Calculated properties

Formula, System, Functional, Remark, Result
amorphous HfO2 surface bearing 6.7 OH groups per nm², "reaction O-H* + Hf(NMe2)4 → O-Hf(NMe2)3* + HNMe2 (Hf(NMe2)4 = tetrakis(dimethylamido)hafnium) at a full inhibitor layer of hexanethiol (bound by HexSH + OH* → C6H13S* + H2O; 4.2 per nm²), lateral cell area: 1.19 nm²", HSE06-D3(BJ)//r2SCAN+rVV10, not checked against measurements; one patch of a glass that a learned potential made, "energy change of reaction from isolated reactants to adsorbed products 1.67 eV; ΔE, separated reactants → separated products 0.04 eV"
*CHC(C)O → *CC(C)O + *H over Mo(321), -, RPBE//rev-vdW-DF2, not checked against measurements, reaction energy for separately adsorbed reactants and products -0.01 eV
elementary step Ti(CH3)Cl3* → TiCl3* + CH3* on TiN(100) with mixed N/Ti termination, -, optB88-vdW//rev-vdW-DF2, this method puts whole depositions too far uphill, reaction energy for separately adsorbed reactants and products 0.96 eV
W(110) surface reaction H* + Al(CH3)* → CH4* + Al*, -, rev-vdW-DF2, this method puts whole depositions too far uphill, reaction energy for separately adsorbed reactants and products 0.79 eV
*CH2CHCHCH2O → *CH2CHCHCH2 + *O over Rh(211), -, RPBE//rev-vdW-DF2, not checked against measurements, reaction energy for separately adsorbed reactants and products -0.88 eV
decomposition of adsorbed SiF(CH3)2 to adsorbed SiFCH3 and adsorbed CH3 on the Ir(111) surface, -, optB88-vdW//rev-vdW-DF2, not checked against measurements, reaction energy for separately adsorbed reactants and products -0.38 eV
elementary step CHNH* → HCN* + H* on the Si-terminated (210) surface of HfSi (cell with b < c < a), -, rev-vdW-DF2, not checked against measurements, reaction energy for separately adsorbed reactants and products 0.23 eV
amorphous Si3N4 with 4.3 NH2 and 4.3 NH per nm², "reaction [C2H3O2]* + Mo(C6H6)2 → [C2H3O2]Mo(C6H6)* + C6H6 at a full inhibitor layer of acetic acid (bound by AcOH + NH2* → C2H3O2* + NH3; 4.3 per nm²), 1.16 nm² cell", HSE06-D3(BJ)//r2SCAN+rVV10, not checked against measurements; a structure isn't fully relaxed; its edge-sharing tetrahedra may be unusually reactive; one patch of a glass that a learned potential made; the slab has a lower form, "energy change of reaction from isolated reactants to adsorbed products 0.12 eV; ΔE, separated reactants → separated products 1.61 eV"
otherwise H-covered Si(001)-2×1, "reaction SiH2Cl* + H* → SiH2* + HCl(g) (elimination from an adsorbed fragment; the group's Cl leaves with the other site's H, and its Si atom bonds to that site) at the two atoms of one dimer (Si-SiH2Cl and Si-H), 2.36 nm² cell", HSE06-D3(BJ)//r2SCAN+rVV10, not checked against measurements, "energy of reaction to the separated products 2.18 eV; ΔE(ads. products), pre-desorption reaction energy 1.88 eV; desorption energy of the gaseous product 0.30 eV"
reaction of Ni(tmeda)Cl2* with AlH(CH3)2* to form Ni(tmeda)Cl* and AlH(CH3)2Cl* on Al/Ni-terminated NiAl(110), tmeda: tetramethylethylenediamine, rev-vdW-DF2, this method puts whole depositions too far uphill, reaction energy for separately adsorbed reactants and products -0.55 eV
Langmuir–Hinshelwood step cyclo[C(CC)CHCHCHCHCH](a) + O(a) → cyclo[C(CC)CCHCHCHCH](a) + OH(a) over Ru(10-15), -, r2SCAN+rVV10//rev-vdW-DF2, not checked against measurements, reaction energy for separately adsorbed reactants and products 0.42 eV
pristine Co(0001), "reaction Mo(NMe2)4 → C8H23MoN4* + H* (by C-H scission; Mo(NMe2)4 = tetrakis(dimethylamido)molybdenum), lateral cell area: 0.84 nm²", rev-vdW-DF2//r2SCAN+rVV10, not checked against measurements, "energy of the adsorbed products relative to the separated reactants, with surface annealing -3.02 eV"
amorphous SiO2 with 4.1 OH nm⁻² after the reaction O-H* + MoO2Br2 → O-MoO2Br* + HBr, "reaction MoO2Br* + H2 → MoHOBr(OH)*, lateral cell area: 1.45 nm²", ωB97M-V//r2SCAN+rVV10, not checked against measurements; one patch of a glass that a learned potential made; the slab has a lower form, energy change of reaction from isolated reactants to adsorbed products -0.17 eV
SiI3CH3* → CH3* + SiI3* reaction on silicon-terminated PtSi(011) (axes b < a < c), -, rev-vdW-DF2, not checked against measurements; a pose with a barely broken bond is lower, reaction energy for separately adsorbed reactants and products -1.42 eV
SiH3SiH2SiH2* → SiH3SiH2* + SiH2* on Si-terminated CoSi2(111), -, optB88-vdW//rev-vdW-DF2, not checked against measurements; a pose with a barely broken bond is lower; a bond is so stretched that an adsorbate may be little more than its pieces, reaction energy for separately adsorbed reactants and products -0.76 eV
elementary step SiI3CH2CHCH2* → CH2CHCH2* + SiI3* on NiSi(111) with mixed Ni/Si termination, -, r2SCAN+rVV10//rev-vdW-DF2, not checked against measurements, reaction energy for separately adsorbed reactants and products -1.58 eV
Nb(CH3O)3* → Nb(CH3O)2* + CH3O* on Si-terminated NbSi2(10-12), -, RPBE//rev-vdW-DF2, this method puts whole depositions too far uphill, reaction energy for separately adsorbed reactants and products -0.59 eV
"amorphous MoO3 slab with a surface OH density of 4.1 per nm², modeling the native oxide on molybdenum", "reaction [C6H5N]H* + Hf(NMe2)4 → [C6H5N]Hf(NMe2)3* + HNMe2 (Hf(NMe2)4 = tetrakis(dimethylamido)hafnium) at a full inhibitor layer of aniline (bound by aniline + OH* → C6H6N* + H2O; 2.7 per nm²), less one molecule per cell,, lateral cell area: 1.46 nm²", HSE06-D3(BJ)//r2SCAN+rVV10, not checked against measurements; one patch of a glass that a learned potential made, "energy change of reaction from isolated reactants to adsorbed products -1.67 eV; ΔE, separated reactants → separated products -0.87 eV"
decomposition of the SiO adsorbate to O and Si adatoms on silicon-terminated tetragonal MoSi2(112), -, r2SCAN+rVV10//rev-vdW-DF2, not checked against measurements; the surface itself rearranges, reaction energy for separately adsorbed reactants and products 0.08 eV
the reaction TiI4* + SiI3* → TiI3* + SiI4* on Si-terminated C49-TiSi2(021) (axes a < c < b), -, r2SCAN+rVV10//rev-vdW-DF2, this method puts whole depositions too far uphill; the surface itself rearranges; an adsorbate has partly split, reaction energy for separately adsorbed reactants and products 1.11 eV
amorphous Al2O3 with 7.2 OH per nm², "reaction MoCl5 → MoCl4* + Cl* at a full inhibitor layer of butylphosphonic acid (bound by BuPO3H2 + OH* → PC4H10O3* + H2O; 5.4 per nm²), less one molecule per cell,, 1.11 nm² cell", optB88-vdW//r2SCAN+rVV10, "not checked against measurements; a surface atom is drawn up, over an unknown barrier; one patch of a glass that a learned potential made; the reference layer relaxed to a lower form; the slab has a lower form", energy change of reaction from isolated reactants to adsorbed products -1.11 eV
elementary step Mo(NH)F2* → MoF2* + NH* on the Mo/N termination of β-Mo2N(001), -, RPBE//rev-vdW-DF2, this method puts whole depositions too far uphill, reaction energy for separately adsorbed reactants and products 0.41 eV
conversion of adsorbed CH2C(CH)O and adsorbed oxygen into adsorbed CH2C(C)O and adsorbed OH on Pt(111), -, rev-vdW-DF2, not checked against measurements, reaction energy for separately adsorbed reactants and products -0.02 eV
surface decomposition of AlH(CH3)2Cl* to AlH(CH3)2* + Cl* on the Al termination of Al3Ti(110), -, optB88-vdW//rev-vdW-DF2, this method puts whole depositions too far uphill, reaction energy for separately adsorbed reactants and products 0.12 eV